First-principles data

1. Cu at the Σ7(321)[-111] symmetric tilt GB in fcc Ir, replacing Ir, 3.62 solute atoms per nm²: DFT-r2SCAN minimum Cu–Ir separation 2.70 angstrom, net Bader charge of the Cu solute atom 0.38 e, segregation-induced normal expansion of the grain boundary, relative to the undecorated boundary -0.05 angstrom